{"compound": "LuFeSi", "space_group": "Cmcm", "method": "mBEEF", "total magnetic moment per atom [μB/atom]": 0.42}
{"compound": "Sr3Ru2FeO9", "space_group": "Cmcm", "method": "PBE+U", "total magnetic moment per atom [μB/atom]": 0.53}
{"compound": "intermetallic AlCo₃", "space_group": "Pm3̄m, cubic", "system": "ε_biax = -1.5% in the (001) plane", "method": "PBEsol", "total magnetic moment per atom [μB/atom]": 0.94}
{"compound": "D019 Fe3Ge", "space_group": "P63/mmc", "system": "+2.4% uniaxial strain along [0001]", "method": "LDA", "total magnetic moment per atom [μB/atom]": 1.49, "experiment": "unstrained Fe3Ge (Ni3Sn type, P63/mmc): saturation moment per atom = 1.43 μB"}
{"compound": "MnPt₅Sb (manganese platinum antimonide)", "space_group": "P4/mmm, tetragonal", "system": "using the MnCu₅Sb cell parameters", "method": "PBEsol", "total magnetic moment per atom [μB/atom]": 0.58}
{"compound": "MnBAsO", "space_group": "Pmc2₁, orthorhombic", "system": "under an applied pressure of 6 GPa", "method": "rMS-RPBEl", "total magnetic moment per atom [μB/atom]": 0.00}
{"compound": "Ba₃Ni₄Ge₁₆ (barium nickel germanide)", "space_group": "I4/mmm, tetragonal", "method": "PBE", "total magnetic moment per atom [μB/atom]": 0.00}
{"compound": "LiMnAu2", "space_group": "Fm-3m", "system": "spins up-up-down-down", "method": "PBEsol", "total magnetic moment per atom [μB/atom]": 0.00}
{"compound": "KGdSeS", "space_group": "P2/m", "method": "HSE06", "total magnetic moment per atom [μB/atom]": 1.75}
{"compound": "intermetallic Mn₃CoPtNi₇", "space_group": "Pmm2, orthorhombic", "method": "PBEsol", "total magnetic moment per atom [μB/atom]": 1.17}
{"compound": "intermetallic RuCo₄Ag₃", "space_group": "Pmmm, orthorhombic", "system": "using the RuCo₄Ni₃ cell parameters", "method": "PBEsol", "total magnetic moment per atom [μB/atom]": 0.68}
{"compound": "NpTe₂ (neptunium telluride)", "space_group": "P4/nmm, tetragonal", "method": "r2SCAN", "total magnetic moment per atom [μB/atom]": 1.33}